Simulation summary

As on Si's site next to interstitial H in 4H-SiC (space group P63mc) (on the quasi-cubic site of Si, net spin 1 μB at charge +1 and 0 μB at charge 0, in a metastable form at charge +1) was studied in HSE06 + one-dimensional multiphonon theory (remark: one charge is never the lowest (negative U); such values missed their lab check badly, and real capture can be far faster), where its direct nonradiative multiphonon hole capture cross section at room temperature, initial charge state 0 equals 2.5e-16 cm², its direct nonradiative multiphonon hole capture cross section at T = 150 K, initial charge state 0 equals 3.5e-16 cm², its direct nonradiative multiphonon hole capture cross section at T = 450 K, initial charge state 0 equals 2e-16 cm², its Cp (300 K, direct multiphonon capture, defect charge q = 0 before capture) equals 2.2e-09 cm³/s and its apparent activation energy Eσ for hole capture at charge 0, from the cross-section near 300 K equals -0.01 eV.